Computed values

crystal, space group, system, functional, remark, result
beta-Si3N4, P63/m, "Nb on Si's site, charge +1, no free-carrier scattering, 1e20 defects/cm³", HSE06 (partly with r2SCAN force constants) + T-matrix and Boltzmann transport, the same calculation in r2SCAN missed its lab check on dopants that give free carriers; the defect's scattering is probably a little low; this method makes the pure crystal's conductivity far too high, mode-averaged phonon-defect scattering rate at 2 THz with only the interatomic force constants (IFCs) perturbed 0.86 ns⁻¹; mode-averaged phonon-defect scattering rate at 3 THz with only the interatomic force constants (IFCs) perturbed 10 ns⁻¹; mode-averaged phonon-defect scattering rate at 4 THz with only the interatomic force constants (IFCs) perturbed 16 ns⁻¹; mode-averaged phonon-defect scattering rate at 6 THz with only the interatomic force constants (IFCs) perturbed 95 ns⁻¹; mode-averaged phonon-defect scattering rate at 8 THz with only the interatomic force constants (IFCs) perturbed 97 ns⁻¹; mode-averaged phonon-defect scattering rate at 12 THz with only the interatomic force constants (IFCs) perturbed 77 ns⁻¹
zinc-blende aluminum phosphide, "F4̄3m, No. 216", "point defect Ga_Al, neutral, defect concentration 1 × 10²⁰ cm⁻³", PBEsol (partly with r2SCAN force constants) + T-matrix and Boltzmann transport, the same calculation in r2SCAN missed its lab check, mode-averaged phonon-defect scattering rate at 1 THz with only the interatomic force constants (IFCs) perturbed 0.0022 ns⁻¹; mode-averaged phonon-defect scattering rate at 1.5 THz with only the interatomic force constants (IFCs) perturbed 0.013 ns⁻¹; mode-averaged phonon-defect scattering rate at 2 THz with only the interatomic force constants (IFCs) perturbed 0.049 ns⁻¹; mode-averaged phonon-defect scattering rate at 3 THz with only the interatomic force constants (IFCs) perturbed 0.46 ns⁻¹; mode-averaged phonon-defect scattering rate at 4 THz with only the interatomic force constants (IFCs) perturbed 1.8 ns⁻¹; mode-averaged phonon-defect scattering rate at 6 THz with only the interatomic force constants (IFCs) perturbed 0.66 ns⁻¹
bixbyite In2O3, Ia-3, "Ga on In's site, S6-symmetric In site, neutral, 1e20 defects/cm³", PBEsol (partly with r2SCAN force constants) + T-matrix and Boltzmann transport, the same calculation in r2SCAN missed its lab check, mode-averaged phonon-defect scattering rate at 0.5 THz with only the interatomic force constants (IFCs) perturbed 0.0023 ns⁻¹; mode-averaged phonon-defect scattering rate at 1 THz with only the interatomic force constants (IFCs) perturbed 0.036 ns⁻¹; mode-averaged phonon-defect scattering rate at 1.5 THz with only the interatomic force constants (IFCs) perturbed 0.21 ns⁻¹; mode-averaged phonon-defect scattering rate at 2 THz with only the interatomic force constants (IFCs) perturbed 0.82 ns⁻¹; mode-averaged phonon-defect scattering rate at 3 THz with only the interatomic force constants (IFCs) perturbed 7.6 ns⁻¹; mode-averaged phonon-defect scattering rate at 4 THz with only the interatomic force constants (IFCs) perturbed 8.8 ns⁻¹
α-alumina, "R3̄c, No. 167", "point defect Er_Al, neutral, defect concentration 1 × 10²⁰ cm⁻³", r2SCAN + T-matrix and Boltzmann transport, this method missed its lab check, mode-averaged phonon-defect scattering rate at 2 THz with only the interatomic force constants (IFCs) perturbed 0.51 ns⁻¹; mode-averaged phonon-defect scattering rate at 3 THz with only the interatomic force constants (IFCs) perturbed 3.1 ns⁻¹; mode-averaged phonon-defect scattering rate at 4 THz with only the interatomic force constants (IFCs) perturbed 13 ns⁻¹; mode-averaged phonon-defect scattering rate at 6 THz with only the interatomic force constants (IFCs) perturbed 140 ns⁻¹; mode-averaged phonon-defect scattering rate at 8 THz with only the interatomic force constants (IFCs) perturbed 120 ns⁻¹; mode-averaged phonon-defect scattering rate at 12 THz with only the interatomic force constants (IFCs) perturbed 140 ns⁻¹
cubic diamond (carbon), -, "point defect Cl_C, defects of charge +1 at 1 × 10²⁰ cm⁻³, no scattering by free electrons or holes", r2SCAN + T-matrix and Boltzmann transport, this method missed its lab check on dopants that give free carriers, mode-averaged phonon-defect scattering rate at 4 THz with only the interatomic force constants (IFCs) perturbed 1.5 ns⁻¹; mode-averaged phonon-defect scattering rate at 6 THz with only the interatomic force constants (IFCs) perturbed 9.8 ns⁻¹; mode-averaged phonon-defect scattering rate at 8 THz with only the interatomic force constants (IFCs) perturbed 47 ns⁻¹; mode-averaged phonon-defect scattering rate at 12 THz with only the interatomic force constants (IFCs) perturbed 280 ns⁻¹; mode-averaged phonon-defect scattering rate at 16 THz with only the interatomic force constants (IFCs) perturbed 170 ns⁻¹; mode-averaged phonon-defect scattering rate at 24 THz with only the interatomic force constants (IFCs) perturbed 110 ns⁻¹
gallium nitride, -, "point defect F_N, uncharged, F shifted off its lattice site, akin to an interstitial next to a vacancy, 1E20 defects per cm³", r2SCAN + T-matrix and Boltzmann transport, "this method missed its lab check; rough, as an atom is too loosely held to be harmonic", mode-averaged phonon-defect scattering rate at 1 THz with only the interatomic force constants (IFCs) perturbed 0.65 ns⁻¹; mode-averaged phonon-defect scattering rate at 1.5 THz with only the interatomic force constants (IFCs) perturbed 6.7 ns⁻¹; mode-averaged phonon-defect scattering rate at 2 THz with only the interatomic force constants (IFCs) perturbed 140 ns⁻¹; mode-averaged phonon-defect scattering rate at 3 THz with only the interatomic force constants (IFCs) perturbed 100 ns⁻¹; mode-averaged phonon-defect scattering rate at 4 THz with only the interatomic force constants (IFCs) perturbed 57 ns⁻¹; mode-averaged phonon-defect scattering rate at 6 THz with only the interatomic force constants (IFCs) perturbed 67 ns⁻¹
3C-silicon carbide, -, "point defect Ag_C, defects of charge +3 at 1 × 10²⁰ cm⁻³, no scattering by free electrons or holes", HSE06 (partly with r2SCAN force constants) + T-matrix and Boltzmann transport, "the same calculation in r2SCAN missed its lab check on dopants that give free carriers; the defect's scattering is probably a little low; from a small supercell, whose images affect the defect strongly", mode-averaged phonon-defect scattering rate at 2 THz with only the interatomic force constants (IFCs) perturbed 0.96 ns⁻¹; mode-averaged phonon-defect scattering rate at 3 THz with only the interatomic force constants (IFCs) perturbed 340 ns⁻¹; mode-averaged phonon-defect scattering rate at 4 THz with only the interatomic force constants (IFCs) perturbed 23 ns⁻¹; mode-averaged phonon-defect scattering rate at 6 THz with only the interatomic force constants (IFCs) perturbed 28 ns⁻¹; mode-averaged phonon-defect scattering rate at 8 THz with only the interatomic force constants (IFCs) perturbed 110 ns⁻¹; mode-averaged phonon-defect scattering rate at 12 THz with only the interatomic force constants (IFCs) perturbed 120 ns⁻¹
beta-gallium oxide, -, "point defect P_Ga, q = +2 defects at 1x10^20 cm^-3 on fourfold (tetrahedral) Ga sites, ignoring scattering from mobile carriers", PBEsol (partly with r2SCAN force constants) + T-matrix and Boltzmann transport, the same calculation in r2SCAN missed its lab check on dopants that give free carriers; the defect's scattering is probably a little low, mode-averaged phonon-defect scattering rate at 1.5 THz with only the interatomic force constants (IFCs) perturbed 3.4 ns⁻¹; mode-averaged phonon-defect scattering rate at 2 THz with only the interatomic force constants (IFCs) perturbed 18 ns⁻¹; mode-averaged phonon-defect scattering rate at 3 THz with only the interatomic force constants (IFCs) perturbed 77 ns⁻¹; mode-averaged phonon-defect scattering rate at 4 THz with only the interatomic force constants (IFCs) perturbed 84 ns⁻¹; mode-averaged phonon-defect scattering rate at 6 THz with only the interatomic force constants (IFCs) perturbed 110 ns⁻¹
AlSb, F-43m, "Si on Sb's site, charge -1, no free-carrier scattering, 1e20 defects/cm³", PBEsol (partly with r2SCAN force constants) + T-matrix and Boltzmann transport, the same calculation in r2SCAN missed its lab check on dopants that give free carriers; the defect's scattering is probably a little low, mode-averaged phonon-defect scattering rate at 0.5 THz with only the interatomic force constants (IFCs) perturbed 0.0021 ns⁻¹; mode-averaged phonon-defect scattering rate at 1 THz with only the interatomic force constants (IFCs) perturbed 0.056 ns⁻¹; mode-averaged phonon-defect scattering rate at 1.5 THz with only the interatomic force constants (IFCs) perturbed 1.1 ns⁻¹; mode-averaged phonon-defect scattering rate at 2 THz with only the interatomic force constants (IFCs) perturbed 4.6 ns⁻¹; mode-averaged phonon-defect scattering rate at 3 THz with only the interatomic force constants (IFCs) perturbed 1.9 ns⁻¹
boron nitride, "F4̄3m, No. 216", "point defect Pᵢ, defects of charge +1 at 1 × 10²⁰ cm⁻³, no scattering by free electrons or holes", PBEsol (partly with r2SCAN force constants) + T-matrix and Boltzmann transport, the same calculation in r2SCAN missed its lab check on dopants that give free carriers; the defect's scattering is probably a little low, mode-averaged phonon-defect scattering rate at 3 THz with only the interatomic force constants (IFCs) perturbed 6.3 ns⁻¹; mode-averaged phonon-defect scattering rate at 4 THz with only the interatomic force constants (IFCs) perturbed 37 ns⁻¹; mode-averaged phonon-defect scattering rate at 6 THz with only the interatomic force constants (IFCs) perturbed 390 ns⁻¹; mode-averaged phonon-defect scattering rate at 8 THz with only the interatomic force constants (IFCs) perturbed 130 ns⁻¹; mode-averaged phonon-defect scattering rate at 12 THz with only the interatomic force constants (IFCs) perturbed 120 ns⁻¹; mode-averaged phonon-defect scattering rate at 16 THz with only the interatomic force constants (IFCs) perturbed 170 ns⁻¹
ZnInGaO4, R3m, "V on In's site, ordered model, charge +2, no free-carrier scattering, 1e20 defects/cm³", r2SCAN + T-matrix and Boltzmann transport, "this method missed its lab check on dopants that give free carriers; the defect's scattering is probably a little low; the change in the bonds probably reaches beyond the atoms calculated; the real, disordered material conducts heat much less well", mode-averaged phonon-defect scattering rate at 0.5 THz with only the interatomic force constants (IFCs) perturbed 0.065 ns⁻¹; mode-averaged phonon-defect scattering rate at 1 THz with only the interatomic force constants (IFCs) perturbed 0.86 ns⁻¹; mode-averaged phonon-defect scattering rate at 1.5 THz with only the interatomic force constants (IFCs) perturbed 5.0 ns⁻¹; mode-averaged phonon-defect scattering rate at 2 THz with only the interatomic force constants (IFCs) perturbed 18 ns⁻¹; mode-averaged phonon-defect scattering rate at 3 THz with only the interatomic force constants (IFCs) perturbed 95 ns⁻¹; mode-averaged phonon-defect scattering rate at 4 THz with only the interatomic force constants (IFCs) perturbed 96 ns⁻¹
aluminum nitride, -, "point defect C_Al, q = -1, C relaxed off-site, no electron–phonon scattering, defect density 1e20 cm⁻³", r2SCAN + T-matrix and Boltzmann transport, this method missed its lab check on dopants that give free carriers; the defect's scattering is probably a little low, mode-averaged phonon-defect scattering rate at 2 THz with only the interatomic force constants (IFCs) perturbed 0.36 ns⁻¹; mode-averaged phonon-defect scattering rate at 3 THz with only the interatomic force constants (IFCs) perturbed 2.1 ns⁻¹; mode-averaged phonon-defect scattering rate at 4 THz with only the interatomic force constants (IFCs) perturbed 8.1 ns⁻¹; mode-averaged phonon-defect scattering rate at 6 THz with only the interatomic force constants (IFCs) perturbed 110 ns⁻¹; mode-averaged phonon-defect scattering rate at 8 THz with only the interatomic force constants (IFCs) perturbed 130 ns⁻¹; mode-averaged phonon-defect scattering rate at 12 THz with only the interatomic force constants (IFCs) perturbed 130 ns⁻¹
zinc-blende InP, F-43m, "Fe on In's site, neutral, 5 unpaired electrons, 1e20 defects/cm³", PBEsol (partly with r2SCAN force constants) + T-matrix and Boltzmann transport, the same calculation in r2SCAN missed its lab check; leaves out scattering by the defect's spin or reorientation, mode-averaged phonon-defect scattering rate at 0.5 THz with only the interatomic force constants (IFCs) perturbed 0.022 ns⁻¹; mode-averaged phonon-defect scattering rate at 1 THz with only the interatomic force constants (IFCs) perturbed 0.68 ns⁻¹; mode-averaged phonon-defect scattering rate at 1.5 THz with only the interatomic force constants (IFCs) perturbed 6.9 ns⁻¹; mode-averaged phonon-defect scattering rate at 2 THz with only the interatomic force constants (IFCs) perturbed 42 ns⁻¹; mode-averaged phonon-defect scattering rate at 3 THz with only the interatomic force constants (IFCs) perturbed 5.1 ns⁻¹
zinc-blende GeSi, F-43m, "C on Si's site, ordered model, neutral, 1e20 defects/cm³", r2SCAN + T-matrix and Boltzmann transport, "this method missed its lab check; the real, disordered material conducts heat much less well", mode-averaged phonon-defect scattering rate at 0.5 THz with only the interatomic force constants (IFCs) perturbed 0.0010 ns⁻¹; mode-averaged phonon-defect scattering rate at 1 THz with only the interatomic force constants (IFCs) perturbed 0.023 ns⁻¹; mode-averaged phonon-defect scattering rate at 1.5 THz with only the interatomic force constants (IFCs) perturbed 0.18 ns⁻¹; mode-averaged phonon-defect scattering rate at 2 THz with only the interatomic force constants (IFCs) perturbed 1.0 ns⁻¹; mode-averaged phonon-defect scattering rate at 3 THz with only the interatomic force constants (IFCs) perturbed 22 ns⁻¹; mode-averaged phonon-defect scattering rate at 4 THz with only the interatomic force constants (IFCs) perturbed 56 ns⁻¹
indium arsenide, -, "point defect Ge_As, defects of charge -1 at 1 × 10²⁰ cm⁻³, no scattering by free electrons or holes", PBEsol (partly with r2SCAN force constants) + T-matrix and Boltzmann transport, the same calculation in r2SCAN missed its lab check on dopants that give free carriers; the defect's scattering is probably a little low; the change in the bonds probably reaches beyond the atoms calculated; the host's gap nearly or wholly closes in this functional, mode-averaged phonon-defect scattering rate at 0.5 THz with only the interatomic force constants (IFCs) perturbed 0.016 ns⁻¹; mode-averaged phonon-defect scattering rate at 1 THz with only the interatomic force constants (IFCs) perturbed 0.93 ns⁻¹; mode-averaged phonon-defect scattering rate at 1.5 THz with only the interatomic force constants (IFCs) perturbed 26 ns⁻¹; mode-averaged phonon-defect scattering rate at 2 THz with only the interatomic force constants (IFCs) perturbed 18 ns⁻¹
silicon, -, "point defect Ge_Si, neutral, defect concentration 1 × 10²⁰ cm⁻³", r2SCAN + T-matrix and Boltzmann transport, this method missed its lab check, mode-averaged phonon-defect scattering rate at 1 THz with only the interatomic force constants (IFCs) perturbed 0.00020 ns⁻¹; mode-averaged phonon-defect scattering rate at 1.5 THz with only the interatomic force constants (IFCs) perturbed 0.0012 ns⁻¹; mode-averaged phonon-defect scattering rate at 2 THz with only the interatomic force constants (IFCs) perturbed 0.0051 ns⁻¹; mode-averaged phonon-defect scattering rate at 3 THz with only the interatomic force constants (IFCs) perturbed 0.060 ns⁻¹; mode-averaged phonon-defect scattering rate at 4 THz with only the interatomic force constants (IFCs) perturbed 0.86 ns⁻¹; mode-averaged phonon-defect scattering rate at 6 THz with only the interatomic force constants (IFCs) perturbed 1.4 ns⁻¹
zinc-blende AlAs, F-43m, "interstitial H, charge -1, no free-carrier scattering, 1e20 defects/cm³", HSE06 (partly with r2SCAN force constants) + T-matrix and Boltzmann transport, the same calculation in r2SCAN missed its lab check on dopants that give free carriers; the defect's scattering is probably a little low, mode-averaged phonon-defect scattering rate at 0.5 THz with only the interatomic force constants (IFCs) perturbed 0.014 ns⁻¹; mode-averaged phonon-defect scattering rate at 1 THz with only the interatomic force constants (IFCs) perturbed 0.28 ns⁻¹; mode-averaged phonon-defect scattering rate at 1.5 THz with only the interatomic force constants (IFCs) perturbed 2.6 ns⁻¹; mode-averaged phonon-defect scattering rate at 2 THz with only the interatomic force constants (IFCs) perturbed 70 ns⁻¹; mode-averaged phonon-defect scattering rate at 3 THz with only the interatomic force constants (IFCs) perturbed 69 ns⁻¹; mode-averaged phonon-defect scattering rate at 4 THz with only the interatomic force constants (IFCs) perturbed 47 ns⁻¹
zinc oxide, -, "point defect Sn_Zn, defects of charge +2 at 1 × 10²⁰ cm⁻³, no scattering by free electrons or holes", PBEsol (partly with r2SCAN force constants) + T-matrix and Boltzmann transport, the same calculation in r2SCAN missed its lab check on dopants that give free carriers; the defect's scattering is probably a little low; the change in the bonds probably reaches beyond the atoms calculated; the longest shear waves are probably too slow, mode-averaged phonon-defect scattering rate at 0.5 THz with only the interatomic force constants (IFCs) perturbed 0.044 ns⁻¹; mode-averaged phonon-defect scattering rate at 1 THz with only the interatomic force constants (IFCs) perturbed 0.56 ns⁻¹
cubic boron arsenide, -, "point defect O_As, net charge -1, 2 unpaired e⁻, O relaxes away from the ideal site, 1E20 defects/cc, no scattering by free electrons or holes", PBEsol (partly with r2SCAN force constants) + T-matrix and Boltzmann transport, "the same calculation in r2SCAN missed its lab check on dopants that give free carriers; leaves out scattering by the defect's spin or reorientation; from a small supercell, whose images affect the defect strongly", mode-averaged phonon-defect scattering rate at 1.5 THz with only the interatomic force constants (IFCs) perturbed 1.0 ns⁻¹; mode-averaged phonon-defect scattering rate at 2 THz with only the interatomic force constants (IFCs) perturbed 4.1 ns⁻¹; mode-averaged phonon-defect scattering rate at 3 THz with only the interatomic force constants (IFCs) perturbed 110 ns⁻¹; mode-averaged phonon-defect scattering rate at 4 THz with only the interatomic force constants (IFCs) perturbed 110 ns⁻¹; mode-averaged phonon-defect scattering rate at 6 THz with only the interatomic force constants (IFCs) perturbed 74 ns⁻¹; mode-averaged phonon-defect scattering rate at 8 THz with only the interatomic force constants (IFCs) perturbed 68 ns⁻¹
gallium phosphide, -, "point defect Mo_Ga, defect conc. 1E20/cm3, q = +1, 2 unpaired e⁻, excl. free-carrier scattering", PBEsol (partly with r2SCAN force constants) + T-matrix and Boltzmann transport, "the same calculation in r2SCAN missed its lab check on dopants that give free carriers; the defect's scattering is probably a little low; leaves out scattering by the defect's spin or reorientation; from a small supercell, whose images affect the defect strongly", mode-averaged phonon-defect scattering rate at 0.5 THz with only the interatomic force constants (IFCs) perturbed 0.0091 ns⁻¹; mode-averaged phonon-defect scattering rate at 1 THz with only the interatomic force constants (IFCs) perturbed 0.18 ns⁻¹; mode-averaged phonon-defect scattering rate at 1.5 THz with only the interatomic force constants (IFCs) perturbed 1.4 ns⁻¹; mode-averaged phonon-defect scattering rate at 2 THz with only the interatomic force constants (IFCs) perturbed 7.4 ns⁻¹; mode-averaged phonon-defect scattering rate at 3 THz with only the interatomic force constants (IFCs) perturbed 34 ns⁻¹
zinc telluride, -, "point defect Cd_Zn, neutral, defect concentration 1 × 10²⁰ cm⁻³", PBEsol (partly with r2SCAN force constants) + T-matrix and Boltzmann transport, the same calculation in r2SCAN missed its lab check; a lower structure may have been missed; this charge state may not be the stable one, mode-averaged phonon-defect scattering rate at 0.5 THz with only the interatomic force constants (IFCs) perturbed 0.016 ns⁻¹; mode-averaged phonon-defect scattering rate at 1 THz with only the interatomic force constants (IFCs) perturbed 0.88 ns⁻¹; mode-averaged phonon-defect scattering rate at 1.5 THz with only the interatomic force constants (IFCs) perturbed 22 ns⁻¹; mode-averaged phonon-defect scattering rate at 2 THz with only the interatomic force constants (IFCs) perturbed 9.1 ns⁻¹
gallium arsenide, -, "point defect Fe_Ga, charge q = 0, 2S = 5, n_def = 1×10²⁰ cm⁻³", PBEsol (partly with r2SCAN force constants) + T-matrix and Boltzmann transport, the same calculation in r2SCAN missed its lab check; leaves out scattering by the defect's spin or reorientation; the change in the bonds probably reaches beyond the atoms calculated, mode-averaged phonon-defect scattering rate at 0.5 THz with only the interatomic force constants (IFCs) perturbed 0.029 ns⁻¹; mode-averaged phonon-defect scattering rate at 1 THz with only the interatomic force constants (IFCs) perturbed 0.59 ns⁻¹; mode-averaged phonon-defect scattering rate at 1.5 THz with only the interatomic force constants (IFCs) perturbed 4.3 ns⁻¹; mode-averaged phonon-defect scattering rate at 2 THz with only the interatomic force constants (IFCs) perturbed 16 ns⁻¹; mode-averaged phonon-defect scattering rate at 3 THz with only the interatomic force constants (IFCs) perturbed 30 ns⁻¹; mode-averaged phonon-defect scattering rate at 4 THz with only the interatomic force constants (IFCs) perturbed 6.2 ns⁻¹
argutite (germanium dioxide), -, "point defect F_O, defects of charge +1 at 1 × 10²⁰ cm⁻³, no scattering by free electrons or holes", r2SCAN + T-matrix and Boltzmann transport, this method missed its lab check on dopants that give free carriers; the defect's scattering is probably a little low, mode-averaged phonon-defect scattering rate at 1.5 THz with only the interatomic force constants (IFCs) perturbed 0.098 ns⁻¹; mode-averaged phonon-defect scattering rate at 2 THz with only the interatomic force constants (IFCs) perturbed 0.34 ns⁻¹; mode-averaged phonon-defect scattering rate at 3 THz with only the interatomic force constants (IFCs) perturbed 2.3 ns⁻¹; mode-averaged phonon-defect scattering rate at 4 THz with only the interatomic force constants (IFCs) perturbed 11 ns⁻¹; mode-averaged phonon-defect scattering rate at 6 THz with only the interatomic force constants (IFCs) perturbed 23 ns⁻¹; mode-averaged phonon-defect scattering rate at 8 THz with only the interatomic force constants (IFCs) perturbed 33 ns⁻¹
monoclinic hafnium oxide, "P2₁/c, No. 14", "point defect In_Hf, defects of charge -1 at 1 × 10²⁰ cm⁻³, no scattering by free electrons or holes", r2SCAN + T-matrix and Boltzmann transport, this method missed its lab check on dopants that give free carriers; the defect's scattering is probably a little low; the host's anharmonic force constants fit less well than usual, mode-averaged phonon-defect scattering rate at 1.5 THz with only the interatomic force constants (IFCs) perturbed 1.0 ns⁻¹; mode-averaged phonon-defect scattering rate at 2 THz with only the interatomic force constants (IFCs) perturbed 3.5 ns⁻¹; mode-averaged phonon-defect scattering rate at 3 THz with only the interatomic force constants (IFCs) perturbed 18 ns⁻¹; mode-averaged phonon-defect scattering rate at 4 THz with only the interatomic force constants (IFCs) perturbed 20 ns⁻¹; mode-averaged phonon-defect scattering rate at 6 THz with only the interatomic force constants (IFCs) perturbed 31 ns⁻¹; mode-averaged phonon-defect scattering rate at 8 THz with only the interatomic force constants (IFCs) perturbed 45 ns⁻¹